Computed values

AM05 gives CuIn2Sn2 [I4/mmm] a DOS near E_F (about ±0.2 eV) of 0.419 states/eV per atom. DFT-LDA predicts that trigonal SnSiGe2 [P3m1, No. 156] (uniaxial strain ∥ [11-20]: +1.5%) has a DOS near E_F (about ±0.2 eV) of 0.065 states/eV per atom, a strain energy E_s of 1.593 meV/atom and a σ_uniaxial (tensile > 0) of 1.540 GPa. DFT (PBEsol) predicts that tetragonal intermetallic NaCa [P4/mmm, No. 123] (at the lattice parameters of SrCa) has a DOS near E_F (about ±0.2 eV) of 0.828 states/eV per atom. vdW-DF-cx gives orthorhombic Pb2ZrNbO6 (lead zirconium niobium oxide) [Pmm2, No. 25] a DOS near E_F (about ±0.2 eV) of 0.395 states/eV per atom. DFT-LDA predicts that hexagonal Sc6CoTe2 (scandium cobalt telluride) [P-62m, No. 189] (uniaxial strain ∥ [0001]: -1.5%) has a DOS near E_F (about ±0.2 eV) of 1.256 states/eV per atom. DFT (PBE) gives rhombohedral intermetallic NbW [R-3m, No. 166] (at 12 gigapascals) a DOS near E_F (about ±0.2 eV) of 1.118 states/eV per atom and a H − H(Cmmm) of 501.7 meV/atom. PBE+D3 predicts that trigonal In2PSb [P3m1, No. 156] has a DOS near E_F (about ±0.2 eV) of 0.049 states/eV per atom. DFT (PBEsol) gives orthorhombic intermetallic AgCuAl [Imm2, No. 44] (at 1.5 gigapascals) a DOS near E_F (about ±0.2 eV) of 0.221 states/eV per atom and an average Fermi velocity of 11.04 10⁵ m/s. r2SCAN meta-GGA gives rhombohedral TlNdTe2 (thallium neodymium telluride) [R-3m, No. 166] (at the lattice parameters of CsNdTe2) a DOS near E_F (about ±0.2 eV) of 1.247 states/eV per atom, an average Fermi velocity of 1.222 10⁵ m/s, a degree of spin polarisation around E_F of 91.31 % and a highest spin moment of any atom of 2.992 μB. DFT (PBE) gives NbMoRu2 [P4/mmm] (+1.5% biaxial strain in the (100) plane) a DOS near E_F (about ±0.2 eV) of 1.138 states/eV per atom. r2SCAN meta-GGA gives Hf6AlBSb [P-6] a DOS near E_F (about ±0.2 eV) of 0.398 states/eV per atom. PBE+D3(BJ) gives trigonal CuSb2GaTe5 [P3m1, No. 156] (under biaxial strain of +1.2% in the (0001) plane) a DOS near E_F (about ±0.2 eV) of 0.300 states/eV per atom and an average in-plane stress (tensile positive) of 0.860 GPa. DFT-LDA gives CrCTe [Pmn21] (-2% biaxial strain in the (010) plane) a DOS near E_F (about ±0.2 eV) of 0.410 states/eV per atom, a degree of spin polarisation around E_F of 56.61 % and a highest spin moment of any atom of 2.537 μB. vdW-DF2 gives hexagonal MoAs (molybdenum arsenide) [P6_3/mmc, No. 194] a DOS near E_F (about ±0.2 eV) of 0.501 states/eV per atom and an average Fermi velocity of 5.270 10⁵ m/s. DFT (PBEsol) gives orthorhombic CuInF4 (copper indium fluoride) [Cmmm, No. 65] (remark: doubtful) a DOS near E_F (about ±0.2 eV) of 0.253 states/eV per atom and a degree of spin polarisation around E_F of -70.48 %. DFT (PBE) predicts that Ti3PtSi4 [Pm] (-1.5% uniaxial strain along [001]) has a DOS near E_F (about ±0.2 eV) of 0.628 states/eV per atom.